## BaIrNiZn (11-20) surface (#160), 6.4 Å slab
r²SCAN results
remark: doubtful: the cells may differ in a second way, such as a distortion that only some of them made, so their differences needn't come from the stated change
WF: 3.24 eV

## VPd, (001) film, about 12 Å thick, with Ni for the outermost Pd
GGA-PBEsol results
WF: 4.98 eV